Simulation summary

We ran DFT (r2SCAN) on a neutral missing gallium atom (site 1 of 2) in GaInScN3 in P3m1 (36-atom supercell) and found that its cell spin magnetic moment is 3 Bohr magnetons and its largest on-site spin moment is 0.648 Bohr magnetons.
When nitrogen incorporated on the oxygen sublattice (10-fold site) in rhombohedral strontium uranate (site fraction 1/16) is calculated with DFT (r2SCAN), the cell spin magnetic moment is 1 Bohr magnetons and the largest on-site spin moment is 0.578 Bohr magnetons.
We ran DFT-PBEsol on Sn substituting for V in Ca3VN3 in Cmcm (1 in 4) and found that its cell spin magnetic moment is 0.928 Bohr magnetons and its largest on-site spin moment is 0.126 Bohr magnetons.
We ran DFT-PBEsol on P substituting for S in Rb2AgTaS4 in P-1 (1 in 16) (remark: doubtful: it relaxed to a cell whose proportions differ from the given one's by over 8%) and found that its cell spin magnetic moment is 1 Bohr magnetons and its largest on-site spin moment is 0.340 Bohr magnetons.
When Cl substituting for O (site 4 of 5) in NaNb3O8 in Pmmn (1 in 32) is calculated with HISS (remark: doubtful), the cell spin magnetic moment is 0.000 Bohr magnetons and the largest on-site spin moment is 0.066 Bohr magnetons.
When a neutral Cu-on-Lu antisite in LaLuCu2O2Se2 in P4mm (32-atom cell) is calculated with r²SCAN+D3(BJ)-ATM (remark: doubtful: the moment doesn't fit the electron count, so bands are partly filled on this k-mesh), the cell spin magnetic moment is 1.03 Bohr magnetons and the largest on-site spin moment is 0.642 Bohr magnetons.
When Mo substituting for Mg (site 2 of 2) in clinopyroxene MgGeO3 in C2/c (8.33% Mo) is calculated with PBEsol+SOC (remark: doubtful: the moment doesn't fit the electron count, so bands are partly filled on this k-mesh), the cell spin magnetic moment is 2.995 Bohr magnetons, the largest on-site spin moment is 2.423 Bohr magnetons and the largest magnitude of the atomic orbital moment μ_L is 0.072 Bohr magnetons.
We ran BEEF-vdW on a neutral missing ruthenium atom in Co3Ru in P-6m2 (36-atom supercell) (remark: doubtful) and found that its cell spin magnetic moment is 40.75 Bohr magnetons.
When a neutral Ba vacancy (next to 3 S and 3 Se) in Ba4SSe3 in R-3m (32-atom cell) is calculated with DFT-PBEsol (remark: doubtful: the moment doesn't fit the electron count, so bands are partly filled on this k-mesh), the cell spin magnetic moment is 1.532 Bohr magnetons and the largest on-site spin moment is 0.216 Bohr magnetons.
We ran DFT (LDA) on aluminum incorporated on the lead sublattice in PbPdTi in F-43m (site fraction 1/8) (remark: doubtful) and found that its cell spin magnetic moment is 0.000 Bohr magnetons and its largest on-site spin moment is 0.000 Bohr magnetons.
We ran hybrid DFT (HSE06) on nickel incorporated on the rhodium sublattice in RhMn3N in P-4m2 (site fraction 1/8) and found that its cell spin magnetic moment is 0.205 Bohr magnetons and its largest on-site spin moment is 3.671 Bohr magnetons.
When a neutral native titanium interstitial in MnTiF6 (manganese hexafluorotitanate) in R-3 (32-atom supercell) is calculated with r²SCAN+rVV10, the cell spin magnetic moment is 24 Bohr magnetons and the largest on-site spin moment is 4.397 Bohr magnetons.
We ran DFT-PBEsol on cerium incorporated on the plutonium sublattice in PuNa3O4 in Fmmm (site fraction 1/4) and found that its cell spin magnetic moment is 8 Bohr magnetons and its largest on-site spin moment is 2.477 Bohr magnetons.
We ran PBEsol+D3(BJ) on a neutral native nitrogen interstitial in Ga2CaSiN4 in I-42m (32-atom supercell) and found that its cell spin magnetic moment is 1 Bohr magnetons and its largest on-site spin moment is 0.364 Bohr magnetons.
We ran r²SCAN+D3(BJ) on a neutral Mg vacancy (next to 4 S) in MgZn2S2Se in P3m1 (48-atom cell) (remark: doubtful: the moment doesn't fit the electron count, so bands are partly filled on this k-mesh) and found that its cell spin magnetic moment is 1.556 Bohr magnetons and its largest on-site spin moment is 0.273 Bohr magnetons.
We ran HLE16 on Zr substituting for Cu in chalcopyrite CuGaTe2 in I-42d (1 in 8) (remark: doubtful: the moment doesn't fit the electron count, so bands are partly filled on this k-mesh) and found that its cell spin magnetic moment is 2.698 Bohr magnetons and its largest on-site spin moment is 1.413 Bohr magnetons.
When As substituting for S (site 1 of 6) in Hf2S3Se in P3m1 (4.17% As) is calculated with optB86b-vdW (remark: doubtful: the moment doesn't fit the electron count, so bands are partly filled on this k-mesh), the cell spin magnetic moment is 0.555 Bohr magnetons and the largest on-site spin moment is 0.102 Bohr magnetons.
When scandium incorporated on the magnesium sublattice in wolframite-type magnesium molybdate (site fraction 1/4) is calculated with DFT (r2SCAN), the cell spin magnetic moment is 1 Bohr magnetons and the largest on-site spin moment is 0.478 Bohr magnetons.
When manganese incorporated on the zirconium sublattice in monoclinic zirconia in P2_1/c (site fraction 1/8) is calculated with r²SCAN+rVV10, the cell spin magnetic moment is 3 Bohr magnetons and the largest on-site spin moment is 2.643 Bohr magnetons.
When iron incorporated on the titanium sublattice in SnTi2Sr3O9 in P-3m1 (site fraction 1/4) is calculated with DFT (r2SCAN), the cell spin magnetic moment is 4 Bohr magnetons and the largest on-site spin moment is 3.387 Bohr magnetons.
When a neutral Cl-on-Br antisite in Rb2MnCl5Br in I4mm (36-atom cell) is calculated with vdW-DF2, the cell spin magnetic moment is 12 Bohr magnetons and the largest on-site spin moment is 2.953 Bohr magnetons.
When neutral antisite sulfur on the tungsten sublattice (next to 6 Se) in MoW3S2Se6 in Cm (24-atom supercell) is calculated with DFT-PBEsol (remark: doubtful), the cell spin magnetic moment is 0.128 Bohr magnetons and the largest on-site spin moment is 0.050 Bohr magnetons.
We ran DFT (LDA) on a neutral In vacancy (next to 1 As and 3 Sb) in In3Al4AsSb6 in R3m (42-atom cell) (remark: doubtful: the moment doesn't fit the electron count, so bands are partly filled on this k-mesh) and found that its cell spin magnetic moment is 0.563 Bohr magnetons and its largest on-site spin moment is 0.195 Bohr magnetons.
We ran DD-RSH-CAM on phosphorus incorporated on the germanium sublattice in La2GeI2 in R-3m (site fraction 1/7) (remark: doubtful) and found that its cell spin magnetic moment is 1 Bohr magnetons.
When As substituting for Se (site 2 of 4) in Mo2CrS2Se4 in P3m1 (1 in 16) is calculated with r²SCAN+rVV10 (remark: doubtful: the moment doesn't fit the electron count, so bands are partly filled on this k-mesh), the cell spin magnetic moment is 8.384 Bohr magnetons and the largest on-site spin moment is 2.397 Bohr magnetons.
When a neutral missing cadmium atom (next to 4 S and 2 Se) in ZnCd3S2Se2 in Amm2 (32-atom supercell) is calculated with DFT (r2SCAN) (remark: doubtful: the moment doesn't fit the electron count, so bands are partly filled on this k-mesh), the cell spin magnetic moment is 0.905 Bohr magnetons and the largest on-site spin moment is 0.231 Bohr magnetons.
We ran N12 on silicon incorporated on the nitrogen sublattice in CaMg2N2 (calcium magnesium nitride) in P-3m1 (site fraction 1/12) and found that its cell spin magnetic moment is 1.001 Bohr magnetons and its largest on-site spin moment is 0.187 Bohr magnetons.
When a neutral Ba vacancy (12-fold site) in Ba2CuTeO6 in C2/m (40-atom cell) is calculated with r²SCAN+D3(BJ)-ATM, the cell spin magnetic moment is 4 Bohr magnetons and the largest on-site spin moment is 0.893 Bohr magnetons.
We ran DFT (LDA) on a neutral missing mercury atom (site 3 of 3) in Hg5CdS6 in P1 (24-atom supercell) and found that its cell spin magnetic moment is 0.001 Bohr magnetons and its largest on-site spin moment is 0.000 Bohr magnetons.
When a neutral missing cadmium atom (next to 2 S and 2 Se) in Zn3Cd3S4Se2 in P1 (36-atom supercell) is calculated with DFT (r2SCAN) (remark: doubtful: the moment doesn't fit the electron count, so bands are partly filled on this k-mesh), the cell spin magnetic moment is 1.889 Bohr magnetons and the largest on-site spin moment is 0.368 Bohr magnetons.
We ran DFT (r2SCAN) on gold incorporated on the gallium sublattice in wurtzite gallium nitride in P6_3mc (doped with 25% gold) (remark: doubtful) and found that its cell spin magnetic moment is 0.412 Bohr magnetons and its largest on-site spin moment is 0.199 Bohr magnetons.
We ran r²SCAN+rVV10 on copper incorporated on the silicon sublattice in β-strontium orthosilicate (site fraction 1/4) and found that its cell spin magnetic moment is 3 Bohr magnetons and its largest on-site spin moment is 1.049 Bohr magnetons.